DFT results

With HSE06, we obtain for substitutional vanadium on the Ta site in Ta2MoMn [P4/mmm] (site fraction 1/16) a substitution energy of 0.48 eV.

Calculations on Zr4C3P [R-3m] with PBEsol yield an elastic constant C33 of 369.3 GPa, an elastic constant C44 of 168.5 GPa, a Poisson's ratio (Hill average) of 0.214, a longitudinal speed of sound in a polycrystal of 7.903 km/s, a transverse speed of sound in a polycrystal of 4.768 km/s and an elastic Debye temperature of 651.7 K.

With r2SCAN, we obtain for Ga substituting for Ge in a sheet of Ge2PtSe2Te2 (1 in 10) (remark: doubtful) a work function of 5.70 eV.

Calculations on the (101) surface of TaAs2 [I4/mmm] (9.5 Å film) with optB88-vdW yield a calculated band gap of 0.00 eV.

With HSE06, we obtain for ordered Zn0.2Hg0.8Se0.4Te0.6 [Cm] a calculated band gap of 0.00 eV.

With r2SCAN, we obtain for a (110)-oriented La2AsSe surface [P4/mmm] (12.1 Å thick film) a surface energy of 0.59 J/m².

Calculations on a neutral Ga vacancy defect (Vac_Ga) in TiNb2Ga4 [I4/mmm] (simulation box of 28 atoms) with r2SCAN yield a mean outward shift of the defect site's first shell of neighbours of -0.063 Å and a largest shift of a host atom of 0.120 Å.

With HSE06, we obtain for a (110)-oriented Au3Ag2 surface [I4/mmm] (8.1 Å thick film) (remark: doubtful) a density of states within about 0.2 eV of the Fermi level of 0.212 states/eV per atom.

With MACE-MPA-0 (machine-learned potential), we obtain for substitutional Sn on the vanadium site (Sn_V) in VIr3 [Pm-3m] (site fraction 1/8) a substitution energy of 1.94 eV.

Calculations on a (10-10)-oriented TiNbGe surface [P-62m] (17.8 Å thick film) with r2SCAN+SOC yield a work function of 4.18 eV.

Calculations on the (11-20) surface of Cr2AlC [R3m] (5.6 Å film) with HISS yield a magnetic moment of 1.25 μB per atom.

With SG4, we obtain for a (100)-oriented ScNiC2 surface [P4/nmm] (10.0 Å thick film) a work function of 3.61 eV.

Calculations on Hf2Fe3Sn [P6_3/mmc] with PBEsol+DMFT yield a largest lasting moment of a d shell in the paramagnet of 1.208 μB and a largest instantaneous moment of a d shell of 2.096 μB.

Calculations on a two-dimensional (2D) nanosheet of Nb2Se3 [P3m1] (layer count 2) with r2SCAN+D3(BJ) yield a cleavage energy of 0.51 J/m².

With r2SCAN, we obtain for substitutional Zn on the Ga site (Zn_Ga) in LiAgGa2S4 [I-42m] (site fraction 1/8) a lattice constant a of 5.261 Å, a lattice constant c of 11.87 Å, a mean distance from the doped site to its 4 nearest neighbours of 2.327 Å and a change in volume per atom of -0.100 %.

With HSE06, we obtain for a neutral Al vacancy defect (Vac_Al) (site 1 of 3) in Hf2CoAl8 [P4/mmm] (simulation box of 33 atoms) a density of states within about 0.4 eV of the Fermi level of 0.271 states/eV per atom.

With HSE06, we obtain for a (100)-oriented ordered AgIn0.5Ga0.5SeTe surface [C2] (6.2 Å thick film) (remark: doubtful: the cells may differ in a second way, such as a distortion that only some of them made, so their differences needn't come from the stated change) a surface energy of 0.46 J/m².

With EV93, we obtain for YMo4Cu3O12 [Im-3] a density of states within about 0.4 eV of the Fermi level of 0.543 states/eV per atom.

Calculations on Y3Cu2 [Cmmm] with HSE06 yield a calculated band gap of 0.00 eV.

Calculations on the (100) surface of AgSnBi [I4mm] (8.4 Å film) with HSE06 (remark: doubtful) yield a density of states within about 0.2 eV of the Fermi level of 0.385 states/eV per atom.

With r2SCAN, we obtain for a neutral Bi vacancy in K2NaBi [P63/mmc] (32-atom cell, from the pure elements) a formation energy of 3.26 eV.

Calculations on a neutral Ca antisite on the La site (Ca_La) in CaLaCo4 [F-43m] (24-atom supercell, referenced to the pure elements) with PBEsol yield a formation energy of 0.62 eV.

Calculations on a sheet of Sn4PtS10 [C2/m] (1 layer) with LDA yield an ionization energy of 6.53 eV.

Calculations on a (100)-oriented B3N2P surface [I-4m2] (8.3 Å thick film) with TASK yield an ionization energy of 4.38 eV.